{"compound": "Ta₂NbSi₃C₆", "space_group": "P3m1", "system": "germanium-on-carbon substitution (site 6 of 6), on 1 of 24 sublattice sites", "method": "HSE06", "density of states within about 0.4 eV of the Fermi level [states/eV per atom]": 0.154}
{"compound": "nickel indium phosphide (Ni₅InP)", "space_group": "P4/mmm", "system": "cobalt-on-nickel substitution (12-fold site), on 1 of 20 sublattice sites", "method": "vdW-DF-cx", "density of states within about 0.4 eV of the Fermi level [states/eV per atom]": 0.610}
{"compound": "MnAl10Au2", "space_group": "P1", "system": "close pair", "method": "PBEsol+SOC", "density of states within about 0.4 eV of the Fermi level [states/eV per atom]": 0.467, "net spin moment of the cell [μB]": 1.489, "largest spin moment on one atom [μB]": 1.498, "largest orbital moment on one atom, in size [μB]": 0.021}
{"compound": "intermetallic Ti₄Nb₄Rh", "space_group": "I4/mmm", "system": "neutral niobium antisite on the titanium site, 27-site supercell", "method": "rSCAN", "density of states within about 0.4 eV of the Fermi level [states/eV per atom]": 1.263}
{"compound": "TaCo3Al2", "space_group": "P4/mmm", "method": "LDA", "density of states within about 0.4 eV of the Fermi level [states/eV per atom]": 0.590}
{"compound": "ZnVAlO4", "space_group": "Imma", "system": "neutral V-on-Zn antisite, 28-atom cell", "method": "AM05", "density of states within about 0.4 eV of the Fermi level [states/eV per atom]": 0.352, "spin polarisation near the Fermi level [%]": 98.48, "net spin moment of the cell [μB]": 10.99, "largest spin moment on one atom [μB]": 2.058}
{"compound": "B₅N₄As", "space_group": "Imm2", "system": "aluminum-on-boron substitution (next to 3 N), on 1 of 25 sublattice sites", "method": "GFN1-xTB (tight binding)", "remark": "doubtful: the cell isn't fully relaxed", "density of states within about 0.4 eV of the Fermi level [states/eV per atom]": 0.000}
{"compound": "platinum monoboride", "space_group": "Fmmm", "method": "MVS", "density of states within about 0.4 eV of the Fermi level [states/eV per atom]": 0.117}
{"compound": "intermetallic Nb₂Ni₃Al", "space_group": "P6₃/mmc", "method": "PBEsol", "density of states within about 0.4 eV of the Fermi level [states/eV per atom]": 1.268, "shear modulus (Hill average) [GPa]": 99.68, "Young's modulus (Hill average) [GPa]": 257.5, "elastic constant C11 [GPa]": 357.2, "elastic constant C12 [GPa]": 131.6, "elastic constant C13 [GPa]": 125.5}
{"compound": "Ag4Zn2Al", "space_group": "Cmmm", "system": "In substituting for Al, 1 in 4", "method": "r²SCAN+SOC", "remark": "doubtful", "density of states within about 0.4 eV of the Fermi level [states/eV per atom]": 0.261}
{"compound": "intermetallic NbMo₅", "space_group": "C2/m", "method": "r²SCAN+SOC", "density of states within about 0.4 eV of the Fermi level [states/eV per atom]": 0.543}
{"compound": "Ta2WMoN4", "space_group": "P3m1", "system": "P substituting for N (next to 6 Ta), 1 in 16", "method": "PBEsol", "density of states within about 0.4 eV of the Fermi level [states/eV per atom]": 0.308}
{"compound": "intermetallic Zr₃RhCu₂Al₃", "space_group": "P6̄2m", "system": "gallium-on-aluminum substitution, doped with 16.7% gallium", "method": "HSE06", "density of states within about 0.4 eV of the Fermi level [states/eV per atom]": 0.549}
{"compound": "tin germanide (SnGe₁₁)", "space_group": "Pm", "system": "neutral germanium vacancy (site 5 of 11), 24-site supercell", "method": "GFN1-xTB (tight binding)", "density of states within about 0.4 eV of the Fermi level [states/eV per atom]": 0.331}
{"compound": "TiMo2Al8", "space_group": "Cm", "method": "HSE06", "density of states within about 0.4 eV of the Fermi level [states/eV per atom]": 0.299}
{"compound": "TaPtSSe3", "space_group": "P3m1", "system": "neutral Se-on-S antisite, 24-atom cell", "method": "rVV10", "density of states within about 0.4 eV of the Fermi level [states/eV per atom]": 0.401}
{"compound": "intermetallic MgAgCuIn", "space_group": "F4̄3m", "system": "zinc-on-indium substitution, on 1 of 8 sublattice sites", "method": "PBEsol", "density of states within about 0.4 eV of the Fermi level [states/eV per atom]": 0.225}
{"compound": "Hf6TiN7", "space_group": "R-3", "system": "neutral Hf vacancy, 28-atom cell", "method": "HSE06", "density of states within about 0.4 eV of the Fermi level [states/eV per atom]": 0.188}
{"compound": "TaMnIr2", "space_group": "P4/mmm", "method": "MS-B86bl", "density of states within about 0.4 eV of the Fermi level [states/eV per atom]": 0.659, "spin polarisation near the Fermi level [%]": -34.04, "largest spin moment on one atom [μB]": 2.349}
{"compound": "Sc₂FeRuCo₄C₂", "space_group": "I4/mmm", "method": "r2SCAN", "density of states within about 0.4 eV of the Fermi level [states/eV per atom]": 0.494, "spin polarisation near the Fermi level [%]": 0.13, "shear modulus (Hill average) [GPa]": 87.56, "Young's modulus (Hill average) [GPa]": 229.3, "largest spin moment on one atom [μB]": 1.851, "energy of mixing from ScRuCo2C and ScFeCo2C in the P4/mmm structure [meV/atom]": -14.07}
{"compound": "intermetallic TaTiCo₃Ru₃", "space_group": "Pm", "method": "PBEsol", "density of states within about 0.4 eV of the Fermi level [states/eV per atom]": 1.225, "highest zone-centre vibration of the computed cell [cm⁻¹]": 256.2, "energy of mixing from TaTiCo6 and TaTiRu6 in the Pmm2 structure [meV/atom]": 9.672}
{"compound": "Fe6BSiGe", "space_group": "P-6", "method": "HSE06", "density of states within about 0.4 eV of the Fermi level [states/eV per atom]": 0.267, "spin polarisation near the Fermi level [%]": -41.35, "largest spin moment on one atom [μB]": 2.679}
{"compound": "intermetallic ZrRu₂Sn", "space_group": "Fm3̄m", "system": "neutral ruthenium antisite on the tin site, 32-site supercell", "method": "r2SCAN", "remark": "doubtful: the average over energy may be far from the value at the Fermi level itself, and can even change the other way", "density of states within about 0.4 eV of the Fermi level [states/eV per atom]": 0.309}
{"compound": "intermetallic CaMg₁₄Zr", "space_group": "P4/mmm", "method": "r²SCAN+rVV10", "density of states within about 0.4 eV of the Fermi level [states/eV per atom]": 0.542}
{"compound": "intermetallic ErCoGa₅", "space_group": "P4/mmm", "system": "neutral gallium vacancy (12-fold site), 28-site supercell", "method": "PBEsol", "remark": "doubtful", "density of states within about 0.4 eV of the Fermi level [states/eV per atom]": 1.093, "net spin moment of the cell [μB]": 10.22}
{"compound": "strontium bismuth arsenide (Sr₅BiAs₂)", "space_group": "Fmmm", "method": "vdW-DF3-opt2", "density of states within about 0.4 eV of the Fermi level [states/eV per atom]": 0.306}
{"compound": "cerium cobalt boride (CeCo₁₂B₆)", "space_group": "R3̄m", "system": "neutral boron antisite on the cobalt site (3-fold site), 38-site supercell", "method": "PBEsol", "density of states within about 0.4 eV of the Fermi level [states/eV per atom]": 1.045, "spin polarisation near the Fermi level [%]": -23.47, "net spin moment of the cell [μB]": 8.95, "largest spin moment on one atom [μB]": 0.815}
{"compound": "intermetallic FeCo₅Al₆", "space_group": "Cmmm", "method": "HSE03", "density of states within about 0.4 eV of the Fermi level [states/eV per atom]": 0.156}
{"compound": "Y6Co2Zn", "space_group": "Immm", "system": "Hf substituting for Y (13-fold site), 1 in 24", "method": "r2SCAN", "density of states within about 0.4 eV of the Fermi level [states/eV per atom]": 0.955}
{"compound": "ytterbium platinum boride (YbPt₂B)", "space_group": "P6₂22", "system": "neutral boron vacancy, 36-site supercell", "method": "r²SCAN+SOC", "remark": "doubtful: the average over energy may be far from the value at the Fermi level itself, and can even change the other way", "density of states within about 0.4 eV of the Fermi level [states/eV per atom]": 2.849}
{"compound": "titanium gallium carbide (Ti₅Ga₂C₃)", "space_group": "R3̄m", "system": "neutral titanium vacancy (site 1 of 3), 40-site supercell", "method": "r2SCAN", "density of states within about 0.4 eV of the Fermi level [states/eV per atom]": 0.357}
{"compound": "FeCo2S4", "space_group": "I41/amd", "method": "AM05", "density of states within about 0.4 eV of the Fermi level [states/eV per atom]": 0.740}